First-principles data

Calculations on a freestanding sheet of PbGeSe₂Te with rVV10 (remark: doubtful) yield a WF of 5.85 eV.

With r²SCAN+D3(BJ), we obtain for a sheet of SnS2 a formation enthalpy of -0.53 eV atom⁻¹.

With GGA-PBE, we obtain for CuNi (P4/nmm) (m/n superlattice, m = 2, n = 2) a (ρλ)_avg over directions of 7.414 10⁻¹⁶ Ω m², a ρ_0λ within the basal plane of 6.697 10⁻¹⁶ Ω m² and a ρ_0 × λ (∥ c) of 9.434 10⁻¹⁶ Ω m².

With MACE-MPA-0 (machine-learned potential), we obtain for Mn₃Cu₃Sn₂ (P6̄m2) (m/n superlattice, m = 1, n = 1) a formation enthalpy of 0.07 eV atom⁻¹.

With GGA-PBEsol, we obtain for HfZnCd (Imma) (m/n superlattice, m = 1, n = 1) an average nearest-neighbor distance around Cd (CN = 6) of 2.686 Å.

Calculations on CeLaTa₂S₂ (P4mm) with GGA-PBE yield a DOS near E_F (about ±0.4 eV) of 1.495 states/eV per atom.

With GGA-PBEsol, we obtain for lithium gallium selenide (LiGaSe₂) (P3̄m1) a D_calc of 5.151 g/cm³, a mean nearest-neighbor separation of 2.632 Å, a lattice parameter along the a axis of 3.715 Å, a length of lattice vector c of 6.327 Å and an average nearest-neighbor distance around Se (CN = 6) of 2.667 Å. In the lab, LiGaSe2 (Pna21) shows a density of 4.24 g/cm³ (single crystal, calculated from X-ray cell).

Calculations on a sheet of In2S3 (two layers, turned 180°, S over S) with PBE+D3 yield a calculated band gap E_g of 0.99 eV.

Calculations on In₄N₂SbAs (Pmm2) (m/n superlattice, m = 1, n = 1) with GGA-PBEsol yield a DOS near E_F (about ±0.4 eV) of 0.275 states/eV per atom.

With GGA-PBEsol, we obtain for C15 HfNi₂ a DOS near E_F (about ±0.4 eV) of 0.773 states/eV per atom.

Calculations on fcc rhodium with DFT-LDA yield a DOS near E_F (about ±0.4 eV) of 1.292 states/eV per atom.

Calculations on Ba₂Ag₂BiAs (P6̄m2) (m/n superlattice, m = 1, n = 1) with r²SCAN yield a DOS near E_F (about ±0.4 eV) of 0.065 states/eV per atom.

Calculations on Y₃Ge₂F (P4̄m2) with PET-MAD-S 1.6 (machine-learned potential) yield a formation enthalpy of -1.40 eV atom⁻¹.

Calculations on ThSiTe (I4/mmm) with r²SCAN yield a DOS near E_F (about ±0.4 eV) of 0.235 states/eV per atom.

Calculations on Ta2NbCN2 (Amm2) with rSCAN yield a calculated band gap E_g of 0.00 eV.

With r²SCAN, we obtain for a freestanding sheet of niobium disulfide (NbS₂) a WF of 6.17 eV.

Calculations on Zr₄H₇O (P4̄3m) with GGA-PBEsol (remark: doubtful: it includes the strain energy of another functional's geometry) yield a formation enthalpy of -0.99 eV atom⁻¹.

Calculations on WSiGe (Cmmm) (m/n superlattice, m = 1, n = 1) with GGA-PBE yield a volume per atom of 14.6 A^3/atom.

With SevenNet-l3i5+D3(BJ) (machine-learned potential), we obtain for ScGaIn₂O₆ (P3̄m1) (m/n superlattice, m = 2, n = 2) a Hill shear modulus of 62.24 GPa, an isotropic Young's modulus in the Voigt–Reuss–Hill (VRH) scheme of 165.0 GPa, a Poisson's ratio (Hill) of 0.326, a longitudinal sound speed in the polycrystalline material of 6.393 km s⁻¹, an aggregate shear-wave velocity V_S of 3.250 km s⁻¹ and a Debye temperature derived from elastic moduli of 468.4 K.

With r²SCAN, we obtain for a sheet of NbSSe (two layers, parallel, Se over a hollow) (remark: doubtful) a WF of 5.99 eV.

Calculations on RhNiCu (Imm2) with GGA-PBE yield a net magnetization of 0.45 μB per atom.

Calculations on a sheet of WS2 (two layers, parallel, S over W) with DFT-LDA (remark: doubtful) yield a VBM depth below vacuum of 5.52 eV.

With DFT-LDA, we obtain for a sheet of Sc2SeTe2 (two layers, parallel, Te over Sc) (remark: doubtful) a VBM depth below vacuum of 5.61 eV.

Calculations on Cs₂V₂I₃Br₃ (P6̄m2) (m/n superlattice, m = 1, n = 1) with GGA-PBEsol yield a largest atomic spin magnetic moment of 2.478 μ_B.